monoclinic HfO2 (P2_1/c, no. 14), hafnium-site silicon adjacent to a fluorine interstitial defect, minimum-energy configuration at every charge state
functional: DD-r²SCAN
remark: not checked against measurements
lowest principal elastic dipole moment at charge -1 and EF = Ev (positive sign: defect expands the lattice): 14.5 eV
median eigenvalue of Pij for q = -1 and EF = Ev (positive = lattice expansion): 21.6 eV
elastic dipole tensor, max. principal value (q = -1, EF at VBM, > 0 for expansion): 23.2 eV

4H-SiC, carbon-site fluorine adjacent to carbon-site phosphorus, minimum-energy configuration at every charge state
functional: DD-r²SCAN
remark: not checked against measurements
lowest principal elastic dipole moment at charge +2 and EF = Ev (positive sign: defect expands the lattice): 8.8 eV
median eigenvalue of Pij for q = +2 and EF = Ev (positive = lattice expansion): 19.3 eV
elastic dipole tensor, max. principal value (q = +2, EF at VBM, > 0 for expansion): 37.8 eV